Calculated properties

r2SCAN meta-GGA gives CaAgGe (space group P-62m) an E_form of -0.45 eV/atom.
r2SCAN meta-GGA predicts that RuWCN (space group P63mc) has an E_form of 0.22 eV/atom.
PET-OMat-S (machine-learned potential) predicts that PtNiGeSi (space group No. 6) has an E_form of -0.47 eV/atom.
GGA-PBEsol predicts that BaPbS2 (space group No. 166) (remark: doubtful) has an E_form of -1.33 eV/atom.
vdW-DF-C09 gives ScFeGe (space group No. 189) an E_form of -0.59 eV/atom.
r2SCAN meta-GGA gives Ru2BSb (space group No. 4) (remark: doubtful: it includes the strain energy of another functional's geometry) an E_form of 0.17 eV/atom.
PET-OMat-S (machine-learned potential) gives ZrHfSe4 (space group P-4m2) an E_form of -1.05 eV/atom.
PBEsol+D3 predicts that Na2SiO3 (space group No. 36) has an E_form of -2.41 eV/atom. Measurements on it find a formation enthalpy of -1563.1 kJ/mol (298 K).
SevenNet-l3i5+D3(BJ) (machine-learned potential) predicts that MgLaScO4 (space group No. 107) has an E_form of -3.06 eV/atom.
r2SCAN meta-GGA predicts that VNbO4 (space group No. 65) (remark: doubtful: it includes the strain energy of another functional's geometry) has an E_form of -2.70 eV/atom.
GGA-PBE predicts that Sn4SSe3 (space group No. 6) (remark: doubtful: it includes the strain energy of another functional's geometry) has an E_form of -0.43 eV/atom.
LAK gives Pb3Se2Te (space group No. 15) (remark: doubtful: it includes the strain energy of another functional's geometry) an E_form of -0.61 eV/atom.